First-principles data

Task: estimate the DFT (r2SCAN) result for the (110) palladium monoselenide surface (space group P42/m, No. 84).
Answer: E_vac − EF 5.47 eV

Task: estimate the DFT (r2SCAN) result for the (112) TiNb4Mo3 surface (space group Pmmm, No. 47).
Answer: E_vac − EF 4.53 eV

Task: estimate the DFT (r2SCAN) result for the (121) surface of Ti5VIr6 (space group Immm).
Answer: E_vac − EF 4.10 eV

Task: estimate the DFT (r2SCAN) result for the (131) surface of ZrTi5N6 (space group C2/m).
Answer: E_vac − EF 2.59 eV

Q: What does DFT (r2SCAN) give for the (331) TiNbRe2 surface (space group Fm-3m, No. 225)?
A: The E_vac − EF is 4.32 eV.

Task: estimate the r²SCAN+rVV10 result for the (0001) Zr5Sn3O surface (space group P63/mcm, No. 193).
Answer: E_vac − EF 3.39 eV

Q: What does DFT (r2SCAN) give for the (11-23) surface of Tb2FeCo3 (space group R-3m)?
A: The E_vac − EF is 3.37 eV.

Q: What does DFT (r2SCAN) give for the (110) Ti2ON surface (space group P4/mmm, No. 123)?
A: The E_vac − EF is 2.48 eV.

Q: What does r²SCAN+rVV10 give for the (201) Zr2N surface (space group P42/mnm, No. 136)?
A: The E_vac − EF is 3.08 eV.

Q: What does DFT (r2SCAN) give for the (112) SrPtIn surface (space group Pnma, No. 62)?
A: The E_vac − EF is 3.25 eV.

Task: estimate the DFT (r2SCAN) result for the (201) LaPd2Al2 surface (space group P4/nmm, No. 129).
Answer: E_vac − EF 3.57 eV

Task: estimate the DFT-PBEsol result for the (112) surface of ZrAl2Ge (space group I4/mmm).
Answer: E_vac − EF 4.28 eV

Q: What does DFT (r2SCAN) give for the (130) surface of Pt2MnSi (space group Cmcm)?
A: The E_vac − EF is 4.81 eV.

Task: estimate the DFT (r2SCAN) result for the (010) Sc6Ni2Ge surface (space group Immm, No. 71) (non-spin-polarized).
Answer: E_vac − EF 2.83 eV

Q: What does DFT (r2SCAN) give for the (102) Hf4RuCu surface (space group P4/mmm, No. 123)?
A: The E_vac − EF is 4.10 eV.

Q: What does DFT (r2SCAN) give for the (001) surface of PuSb3 (space group C2/m)?
A: The E_vac − EF is 4.27 eV.

Q: What does DFT (r2SCAN) give for the (100) Zr4PdGa surface (space group I422, No. 97)?
A: The E_vac − EF is 3.25 eV.

Task: estimate the DFT (r2SCAN) result for the (111) La2Zn3Ga5 surface (space group P-4m2, No. 115).
Answer: E_vac − EF 3.88 eV

Task: estimate the DFT (r2SCAN) result for the (021) Hf5Ge4 surface (space group Pnma, No. 62).
Answer: E_vac − EF 4.06 eV

Q: What does DFT (r2SCAN) give for the (10-10) CoNiAs2 surface (space group P-3m1, No. 164)?
A: The E_vac − EF is 4.97 eV.

Task: estimate the DFT (r2SCAN) result for the (201) Ti2TaGe2 surface (space group P4/mbm, No. 127).
Answer: E_vac − EF 4.46 eV

Q: What does r²SCAN+rVV10 give for the (001) Ta4MoS10 surface (space group Cmcm, No. 63)?
A: The E_vac − EF is 6.04 eV.

Task: estimate the DFT (r2SCAN) result for the (116) surface of Sc4Ir3Zn (space group I4/mmm).
Answer: E_vac − EF 3.68 eV

Task: estimate the DFT (r2SCAN) result for the (102) Ta2Mn surface (space group I4/mmm, No. 139) (non-spin-polarized).
Answer: E_vac − EF 4.42 eV

Q: What does DFT (r2SCAN) give for the (112) surface of Ru2P (space group Pnma)?
A: The E_vac − EF is 4.66 eV.

Task: estimate the DFT (r2SCAN) result for the (221) YFe3Al2 surface (space group Cmmm, No. 65).
Answer: E_vac − EF 3.81 eV

Task: estimate the DFT (r2SCAN) result for the (001) NbGe surface (space group Pnma, No. 62).
Answer: E_vac − EF 4.12 eV

Task: estimate the DFT (r2SCAN) result for the (010) surface of ThNi5Si3 (space group Pnma) (no spin).
Answer: E_vac − EF 4.20 eV

Task: estimate the DFT (r2SCAN) result for the (112) ordered Ta0.5Nb0.5Al3 surface (space group P4/mmm, No. 123).
Answer: E_vac − EF 4.34 eV

Task: estimate the DFT (r2SCAN) result for the (111) Zr2BeSi surface (space group P21/m, No. 11).
Answer: E_vac − EF 4.09 eV

Q: What does DFT (r2SCAN) give for the (10-10) trititanium aluminide surface (space group P63/mmc, No. 194)?
A: The E_vac − EF is 3.48 eV.

Task: estimate the DFT (r2SCAN) result for the (221) Nb4ZnSi surface (space group P4/mcc, No. 124).
Answer: E_vac − EF 4.03 eV